DFT results

[r2SCAN] orthorhombic GaIr6Cr5 (space group Immm, orthorhombic): magnetic moment per atom = 0.00 μB per atom